Simulation summary

* potassium lanthanum sulfide (space group #194): DFT-HSE06 calculated minimum direct band gap 3.72 eV
* h-boron nitride: rev-vdW-DF2 net magnetic moment μ 0.00 μB per atom
* Y2Ti3MoO12 (space group P21): DFT-r2SCAN net magnetic moment μ 0.00 μB per atom
* LiGa(CN$_2$)$_2$ (space group #21): DFT-r2SCAN low-frequency dielectric constant 5.9
* titanium sesquioxide (space group #115): r2SCAN+rVV10 net magnetic moment μ 0.00 μB per atom
* 1T-titanium(IV) sulfide: r2SCAN+rVV10 calculated minimum direct band gap 0.61 eV
* strontium gallium niobium oxide (Sr$_2$GaNbO$_6$) (space group #148): r2SCAN+rVV10 max(⟨m$_e$*⟩, ⟨m$_h$*⟩) 2.07 mₑ, ⟨m*⟩(heavier carrier)/⟨m*⟩(lighter carrier) 1.01
* Rb$_2$SrGeO$_4$ (space group #11): DFT-r2SCAN mass per unit volume 4.32 g/cm3, energy relative to competing phases 0 meV/atom, E$_{coh}$ per atom 4.51 eV atom⁻¹